Simulation summary

We ran HSE06-D3(BJ)//r2SCAN+rVV10 on the reaction SiH4(g) → SiH3* + H* (dissociative adsorption) at the two atoms of one dimer (bare Si and bare Si) on otherwise Br-covered Si(001)-2×1 (2.36 nm² cell) (remark: not checked against measurements) and found that its adsorption energy before reaction (negative if bound) is -0.69 eV and its reaction energy (from the separated reactants to the product) is -2.49 eV.